Computed values

## BaMoF6 [#148]
r2SCAN results
spin polarisation near the Fermi level: 100 %
max. atomic spin moment ms: 1.723 Bohr magnetons

## NiAgPd2Au2 [#156]
SCAN+rVV10 results
remark: doubtful
spin polarisation near the Fermi level: -72.78 %

## Fr2CuCl5 [#123]
r2SCAN results
spin polarisation near the Fermi level: 61.56 %
max. atomic spin moment ms: 0.535 Bohr magnetons

## Ba2FeO5 [#107], spins parallel
SOGGA results
spin polarisation near the Fermi level: 60.60 %
max. atomic spin moment ms: 1.567 Bohr magnetons

## ZrCuAl [#74]
r2SCAN results
spin polarisation near the Fermi level: -4.53 %
shear modulus (VRH average): 81.28 GPa
VRH-averaged elastic modulus E: 200.9 GPa
νH: 0.236
isotropic aggregate VP: 6.162 km/s
shear sound speed (polycrystalline): 3.623 km/s

## CuAgIrBr6 [R3], -1.2% biaxial strain in the (0001) plane
optPBE-vdW results
remark: doubtful: the smearing may have much effect on the result
spin polarisation near the Fermi level: -41.06 %
max. atomic spin moment ms: 0.310 Bohr magnetons

## VSnSe3Te [#8]
r2SCAN+D3(BJ) results
spin polarisation near the Fermi level: 48.77 %
max. atomic spin moment ms: 1.656 Bohr magnetons

## Mn6NiBi2 [#189], -3% biaxial strain in the (10-10) plane
rev-vdW-DF2 results
remark: doubtful
spin polarisation near the Fermi level: 23.70 %

## UPdSb [P63/mmc]
r2SCAN results
spin polarisation near the Fermi level: 44.55 %
max. atomic spin moment ms: 2.537 Bohr magnetons

## CsKUBr6 [#216], +1.5% biaxial strain in the (111) plane
r2SCAN-L results
remark: doubtful
spin polarisation near the Fermi level: 100 %

## PtCuF6 [#148], at 4 GPa
vdW-DF-C09 results
spin polarisation near the Fermi level: -99.51 %
max. atomic spin moment ms: 0.624 Bohr magnetons

## AgNi2VS4 [#111], +1% biaxial strain in the (001) plane
PBEsol results
spin polarisation near the Fermi level: -44.97 %
max. atomic spin moment ms: 0.493 Bohr magnetons
magnetocrystalline anisotropy K per atom (K > 0 for an easy axis): 0.017 meV atom⁻¹
MAE density (easy axis if positive): 0.136 MJ/m³
local orbital moment on the most magnetic species: 0.055 Bohr magnetons
energy relative to the unstrained structure: 1.254 meV atom⁻¹

## Fe6CoNi [#187]
LDA (VWN) results
remark: doubtful
spin polarisation near the Fermi level: -23.87 %

## NaMoF6 [#225]
r2SCAN results
spin polarisation near the Fermi level: 100 %
max. atomic spin moment ms: 0.886 Bohr magnetons

## Hf3Pt2FeAl3 [#189]
LDA results
spin polarisation near the Fermi level: -0.55 %
max. atomic spin moment ms: 0.852 Bohr magnetons

## CuZrF6 (copper(II) hexafluorozirconate) [#148]
PBEsol results
spin polarisation near the Fermi level: -99.61 %
max. atomic spin moment ms: 0.777 Bohr magnetons

## LaNd2SnO [P4/mmm], +2% biaxial strain in the (001) plane
LDA results
spin polarisation near the Fermi level: 89.92 %
max. atomic spin moment ms: 3.413 Bohr magnetons

## NiPtBi2O8 [#10]
PBEsol results
spin polarisation near the Fermi level: -10.61 %
max. atomic spin moment ms: 0.804 Bohr magnetons

## FeIr2Al3 [#123]
r2SCAN results
spin polarisation near the Fermi level: -23.69 %
max. atomic spin moment ms: 0.139 Bohr magnetons

## TaNi7 [#225], +3% uniaxial strain along [110], other dimensions held
r2SCAN results
remark: doubtful
spin polarisation near the Fermi level: -78.54 %
max. atomic spin moment ms: 0.999 Bohr magnetons
energy relative to the unstrained structure: 10.29 meV atom⁻¹
stress along the uniaxial loading direction (positive for tension): 9.647 GPa

## NiAgB2Br8 [#164]
vdW-DF-C09 results
spin polarisation near the Fermi level: -98.70 %
max. atomic spin moment ms: 0.852 Bohr magnetons

## MnCoNi2B4 [#6]
PBEsol results
remark: doubtful: the run may have ended in a false, metastable or unconverged electronic or spin state
spin polarisation near the Fermi level: -0.73 %
max. atomic spin moment ms: 0.344 Bohr magnetons

## Rb2MoWCl12 [#166], +3% biaxial strain in the (0001) plane
PBEsol results
spin polarisation near the Fermi level: 67.52 %
max. atomic spin moment ms: 1.066 Bohr magnetons
energy relative to the unstrained structure: 2.110 meV atom⁻¹
avg. in-plane stress (+ = tension): 0.431 GPa

## VCrPt6 [#187]
HISS results
spin polarisation near the Fermi level: 47.38 %
max. atomic spin moment ms: 3.591 Bohr magnetons

## NbCo8 [#139]
PBEsol results
spin polarisation near the Fermi level: -64.56 %
max. atomic spin moment ms: 1.447 Bohr magnetons

## GdTe2 (gadolinium ditelluride) [#129], +2% uniaxial strain along [001], other dimensions held
PBEsol results
spin polarisation near the Fermi level: -81.69 %
max. atomic spin moment ms: 6.721 Bohr magnetons
energy relative to the unstrained structure: 3.603 meV atom⁻¹
stress along the uniaxial loading direction (positive for tension): 1.991 GPa

## Ru2CoSn [#216], on the lattice of Fe2CoSn
PBEsol results
remark: doubtful
spin polarisation near the Fermi level: -22.40 %

## Mo3Fe [#223]
PBEsol results
remark: doubtful
spin polarisation near the Fermi level: 16.99 %

## MnFe8Pt2Pd [#38], +2.25% shear strain between [001] and [010]
EV93 results
remark: not the ground state
spin polarisation near the Fermi level: -57.53 %
max. atomic spin moment ms: 3.569 Bohr magnetons

## HfTaFe4 [#164]
PBEsol results
remark: doubtful
spin polarisation near the Fermi level: -10.50 %
max. atomic spin moment ms: 1.348 Bohr magnetons

## Ba2RhZnSe6 [#225]
SOGGA11 results
spin polarisation near the Fermi level: -6.84 %
max. atomic spin moment ms: 0.332 Bohr magnetons

## FePt6Ni [#123], -1% biaxial strain in the (001) plane
SCAN+rVV10 results
remark: doubtful
spin polarisation near the Fermi level: -18.68 %